Ag$_{5}$Na$_{7}$O$_{16}$Sb$_{4}$ [P2, No. 3] / SevenNet-0 (machine-learned potential) (remark: doubtful: the cell and its end members may not have kept one structure) / formation energy referenced to the P4122 phases of Ag$_{3}$SbO$_{4}$ and Na$_{3}$SbO$_{4}$: -21.06 meV atom⁻¹
Ag$_{3}$Na$_{9}$O$_{16}$Sb$_{4}$ [P2, No. 3] / HSE06 (remark: doubtful: the cell and its end members may not have kept one structure) / formation energy referenced to the P4122 phases of Ag$_{3}$SbO$_{4}$ and Na$_{3}$SbO$_{4}$: 6.195 meV atom⁻¹